Computed values

* the gas-phase dissociative ionization e⁻ + IMe → C5H7N2 (SMILES [CH2]n1[c-][n+](C)cc1) + H⁺ + 2 e⁻, parent molecule: 1,3-dimethylimidazol-2-ylidene: r2SCAN-D4//ωB97X-D3(BJ) thermochemical threshold at 0 K 17.42 eV
* electron-attachment-induced fragmentation of vapor-phase InCl₃ into InCl₂⁻ and neutral Cl: PBE0-D3(BJ)//ωB97X-D3(BJ) (remark: not checked against measurements) thermochemical threshold at 0 K 0.38 eV
* the gas-phase dissociative ionization e⁻ + Mo(iPrCp)H2 → Mo(iPrCp)H + H⁺ + 2 e⁻: ωB97M-V//ωB97X-D3(BJ) (remark: not checked against measurements; a ground state's spin is unsure) thermochemical threshold at 0 K 16.29 eV
* gas-phase dissociative ionization e⁻ + Mo(allyl)2 → Mo(allyl)⁺ + allyl + 2 e⁻: B2GP-PLYP-D3(BJ)//ωB97X-D3(BJ) (remark: not checked against measurements; a ground state's spin is unsure) thermochemical threshold at 0 K 9.42 eV
* the gas-phase dissociative electron attachment e⁻ + GeFBr2 → GeFBr + Br⁻: CCSD(T)//ωB97X-D3(BJ) (remark: not checked against measurements) thermochemical threshold at 0 K -2.00 eV
* the gas-phase ion-pair formation e⁻ + LaBr2(NH2) → LaBr(NH2)⁺ + Br⁻ + e⁻: r2SCAN-D4//ωB97X-D3(BJ) (remark: not checked against measurements) thermochemical threshold at 0 K 6.78 eV
* gas-phase dissociative ionization e⁻ + OiPr → Me2CO⁺ + H + 2 e⁻, parent molecule: isopropoxyl radical: r2SCAN-D4//ωB97X-D3(BJ) (remark: not checked against measurements) thermochemical threshold at 0 K 9.88 eV
* gas-phase dissociative ionization e⁻ + MoF5(SMe) → MoF4(SMe)⁺ + F + 2 e⁻: r2SCAN-D4//ωB97X-D3(BJ) (remark: not checked against measurements) thermochemical threshold at 0 K 12.43 eV
* gas-phase dissociative ionization e⁻ + SnH2(vinyl) → SnH(vinyl)⁺ (rearranged) + H + 2 e⁻: B2GP-PLYP-D3(BJ)//ωB97X-D3(BJ) (remark: not checked against measurements) thermochemical threshold at 0 K 8.33 eV
* the gas-phase dissociative ionization e⁻ + W(vinyl)Cl5 → W(vinyl)Cl4⁺ + Cl + 2 e⁻: r2SCAN-D4//ωB97X-D3(BJ) (remark: not checked against measurements) thermochemical threshold at 0 K 10.07 eV
* gas-phase dissociative electron attachment e⁻ + AlMe2(OCH2CF3) → AlMe(OCH2CF3)⁻ + CH3: PBE0-D3(BJ)//ωB97X-D3(BJ) (remark: not checked against measurements) thermochemical threshold at 0 K 2.05 eV
* gas-phase ion-pair formation e⁻ + GeMe(NH2) → GeMe⁺ + NH2⁻ + e⁻: B2GP-PLYP-D3(BJ)//ωB97X-D3(BJ) (remark: not checked against measurements) thermochemical threshold at 0 K 10.08 eV